Simulation summary

Calculations on the reaction MoO2Cl2 → MoO2Cl* + Cl* at a full inhibitor layer of iodoethane (bound by EtI → C2H5* + I*; 1.7 per nm²), less one molecule per cell, on clean TiN(100) surface (surface cell area 1.78 nm², p = 10 Pa) with transition-state theory on rev-vdW-DF2//r2SCAN+rVV10 (remark: not checked against measurements; an unconfirmed saddle; its electronic state is in doubt; with estimated vibrations) yield an Arrhenius E$_{a}$ of the reaction from the adsorbed state at 400 °C of 1.29 eV, a log10 of the rate constant from the adsorbed state in s⁻¹ at 400 °C of 3.6, a base-10 logarithm of the reverse rate coefficient in s⁻¹ at 400 °C of 10.3 and a log10(r$_{fwd}$ / s⁻¹) per site at 400 °C, reverse reaction neglected of 3.5. Calculations on the reaction Ru(EtCp)2 → C14H17Ru* + H* (by C-H scission; Ru(EtCp)2 = bis(ethylcyclopentadienyl)ruthenium) at a full inhibitor layer of aniline (bound by aniline → C6H6N* + ½ H2; 3.3 per nm²), less one molecule per cell, on bare Ru(10-10) (0.92 nm² cell) with r2SCAN+rVV10 (remark: r2SCAN+rVV10's magnetism here may be an artefact) yield an interatomic distance between the reacting carbon and hydrogen atoms at the transition state of 1.51 Å, an interatomic distance between the reacting hydrogen and ruthenium atoms at the transition state of 1.64 Å and an interatomic distance between the reacting carbon and ruthenium atoms at the transition state of 2.45 Å.